crystal	symmetry	system	functional	remark	result
W	Im-3m	randomly placed Ru atoms on W sites, 6.0 per 100 lattice sites	PBEsol	-	minimum Ru–Ru nearest-neighbor distance 2.85 Å; minimum Ru–W nearest-neighbor distance 2.62 Å; minimum W–W nearest-neighbor distance 2.65 Å
structurally amorphous Ru50Zr50	-	generated by melt quenching	PBEsol	a learned potential made the glass	d_min(Ru–Ru) 2.44 Å; shortest Ru–Zr nearest-neighbor distance 2.43 Å; d_min(Zr–Zr) 2.76 Å
Al3 Ru2	I4/mmm	chemical (antisite) disorder, long-range order parameter S = 0.90 (S = 1 fully ordered, S = 0 fully random), ferromagnetic starting moments	PBEsol	relaxed without spin	minimum Ru–Ru nearest-neighbor distance 2.56 Å; minimum Ru–Al nearest-neighbor distance 2.36 Å; minimum Al–Al nearest-neighbor distance 2.58 Å